We ran r2SCAN on the Sr-Au-In compound Sr<sub>2</sub>AuIn<sub>3</sub> (space group Cm) and found that its electronic DOS in a window of about ±0.2 eV centered on the Fermi energy is 0.457 states/eV per atom.
We ran PBEsol on a (010) slab of Au<sub>3</sub>Sb<sub>2</sub> (gold antimonide) (space group Ibam) (film thickness 22.7 Å) and found that its electronic DOS in a window of about ±0.2 eV centered on the Fermi energy is 0.437 states/eV per atom.
We ran HSE06 on a (110) slab of Nb-W-Mo compound Nb<sub>2</sub>W<sub>6</sub>Mo<sub>3</sub> (space group C2/m) (film thickness 8.8 Å) and found that its electronic DOS in a window of about ±0.2 eV centered on the Fermi energy is 0.611 states/eV per atom.
We ran optB86b-vdW on a (110) slab of Fe<sub>2</sub>AlSi (iron aluminum silicide) (space group P4/mmm) (film thickness 15.7 Å) and found that its electronic DOS in a window of about ±0.2 eV centered on the Fermi energy is 0.825 states/eV per atom, its spin polarisation of the electronic states near the Fermi level is -30.98 % and its maximum spin magnetic moment on a single atom is 1.529 Bohr magnetons.